Calculated properties

Crystal  Case  Theory  Remark  Result
TiN(111), with a full layer of O in the places of the next N, and H on one O in three  Cl atom (bonded to Mo; accepting an H bond from O; one of 3 alike) of intact adsorbed MoCl5, coverage 1.08 per nm²  RPBE ΔSCF on r2SCAN+rVV10 geometries  its lab check passed, but had no case like this; an idealized termination; may be in another magnetic state; a bond of the surface opens  core-level Cl 2p3/2 binding energy (from the Fermi level, calibrated to one measured line) 197.50 eV
α-Ga2O3  Zn at the Ga position, q = -1, defect density 1×10²⁰ cm⁻³, without phonon-carrier scattering, orientational average  r2SCAN + T-matrix and Boltzmann transport  this method missed its lab check on dopants that give free carriers  lattice thermal conductivity at 300 K (with only the defect's mass change) 16.3 W/(m K)
second intermediate in the aqueous cleavage of the In-O bond of In(OH)2(H2O)-OIn(OH)2(H2O) (a cluster model of In2O3) by NH2OH (by its O)  3 further explicit waters, etchant at 1 mol/L, a path on which the metal first binds the new group; at this point: with the bond whole and a new group other than water on the metal  B3LYP-D4/C-PCM  -  In-O distance (bond to the leaving group) 2.203 Å
clean Co(0001) surface  reaction Ru(EtCp)2 → C14H17Ru* + H* (by C-H scission; Ru(EtCp)2 = bis(ethylcyclopentadienyl)ruthenium) at a full inhibitor layer of butanal (bound by butanal → C4H7O* + ½ H2; 6.1 per nm²), 1.47 nm² slab cell, gas phase at 10 Pa  transition-state theory on r2SCAN+rVV10  not checked against measurements; a structure isn't fully relaxed; from a constrained structure, not a true saddle; the inhibitors move aside, over an unknown barrier; with estimated vibrations  Arrhenius activation energy of the reaction from the adsorbed state (250 °C) 4.22 eV; log10 of the prefactor of the reaction from the adsorbed state in s⁻¹ (250 °C) 13.1; log10 of the rate constant of the reaction from the adsorbed state in s⁻¹ (250 °C) -27.5; log10 of the reaction probability per collision (250 °C) -41.9
Ta single atom on defective free-standing 1H-MoS2 monolayer with one missing Mo atom  relaxed adsorbed position, 80 atoms per periodic cell of the sheet  r2SCAN+rVV10  -  highest filled level relative to the vacuum (on the atom's side) -6.11 eV; lowest empty level relative to the vacuum (on the atom's side) -5.95 eV
Al–Ce co-doped polar o-phase HfO2 (Pca2_1) with Al on 12.5% and Ce on 6.25% of cation sites, compensated by vacancies on 3.12% of O sites  σ = 0, one Hf26Al4Ce2O62 SQS supercell, coherent polarization reversal with polar/spacer layer exchange  HSE06 on r2SCAN+rVV10 geometries  not checked against measurements  switching barrier 17.8 meV per formula unit
SiOCH model surface of methylated a-SiO2 (2.8 Si-CH3/nm², 1.4 OH/nm²)  benzenethiol adsorbed, 1.45 nm² slab cell, gas phase at 10 Pa  transition-state theory on rev-vdW-DF2//r2SCAN+rVV10  not checked against measurements; one patch of a glass that a learned potential made; the slab may have a lower form  log10 of the equilibrium fractional coverage by the intact molecule, ignoring reactions (250 °C) -6.3
the fourth intermediate in the aqueous oxidation of the Ge-Sn bond of GeF3-SnH3 (a cluster model of GeSn) by peracetic acid  3 further explicit waters, etchant at 1 mol/L, multistep oxidation; at this point: with the bond broken and nothing in its place  ωB97M-V/SMD//B3LYP-D4  -  intrinsic atomic orbital charge on the central Ge 1.00 e; intrinsic atomic orbital charge on the leaving Sn 1.03 e
hydroxylated monoclinic HfO2 (-111) facet with 2.3 terminal OH and 2.3 μ-OH groups per nm²  surface Hf atom (bonded to 6 O, and to N of the adsorbate; 1.8 Å below the adsorbate-free surface's top heavy atom) beside intact adsorbed N2H4, surface concentration Γ = 0.76 nm⁻²  HSE06 ΔSCF on r2SCAN+rVV10 geometries  its lab check passed, but had no case like this; less sure for a transition metal in a compound  core-level Hf 4f7/2 binding-energy shift (relative to the substrate's own line) 0.07 eV
clean Mo(110) surface  reaction [CH2O]* + Mo(cht)(CO)3 → [CH2O]Mo(cht)(CO)2* + CO (Mo(cht)(CO)3 = tricarbonyl(cycloheptatriene)molybdenum) at a full inhibitor layer of trimethoxy(propyl)silane (bound by Si(nPr)(OMe)3 → SiC5H13O2* + CH2O* + ½ H2; 2.0 per nm²), 1.54 nm² surface unit cell  rev-vdW-DF2//r2SCAN+rVV10  not checked against measurements; a spectator ligand has slipped on or left its metal  reaction energy (from the separated reactants to the adsorbed products) 1.48 eV; reaction energy (from the separated reactants to the separated products) 2.67 eV
gas-phase dissociation SiMe2(OiPr)⁻ → SiMe2 + OiPr⁻  -  ωB97M-V//ωB97X-D3(BJ)  not checked against measurements  dissociation energy at 0 K 3.02 eV
gas-phase protolysis Ni(CH2CHCH2)Cp + CH3OH → Ni(CH2CHCH2)(CH3O) + CpH  -  PBE0-D3(BJ)//ωB97X-D3(BJ)  the same calculation in ωB97M-V missed its lab check on transition metals' reaction enthalpies  reaction enthalpy at 298 K 133.1 kJ/mol